Computed values

1. Cs$_{3}$RbCu$_{2}$P$_{2}$ [Pm, no. 6], As atom occupying a P lattice site (AsP) (10-fold site), substituted fraction x = 1/8: r²SCAN+D4 energy of substitution -0.10 eV
2. K$_{2}$NaCrH$_{6}$ [Fm-3m, no. 225], (110) slab, d$_{slab}$ = 8.5 Å: PBEsol highest spin magnetic moment among all atomic sites 2.872 Bohr magnetons
3. Hf3GeO8 [P2]: r2SCAN density 9.029 g/cc, mean nearest-neighbour distance 1.955 Å, a 4.792 Å, unit cell dimension b 5.558 Å, unit cell dimension c 5.086 Å, lattice angle β of the conventional cell 91.94 degrees
4. Ca$_{2}$NCl [P6$_{3}$/mmc, no. 194], (11-20) slab, d$_{slab}$ = 9.0 Å: r2SCAN CBM depth below vacuum 1.53 eV
5. Pb4SnSe3TeS [Pm]: LDA (remark: doubtful: it includes the strain energy of another functional's geometry) ΔH$_{f}$ -0.46 eV atom⁻¹
6. Sc$_{6}$AsS$_{5}$ [C2/m, no. 12], (010) slab, d$_{slab}$ = 16.5 Å: r2SCAN surface formation energy 1.11 J/m²
7. YCoGe2 [Cmcm]: r2SCAN ΔH$_{f}$ -0.63 eV atom⁻¹
8. Ir$_{2}$AuZn$_{4}$ [Cmmm, no. 65], Ga atom occupying a Zn lattice site (GaZn) (11-fold site), substituted fraction x = 1/16: PET-OMat-S (machine-learned potential) energy of substitution -0.39 eV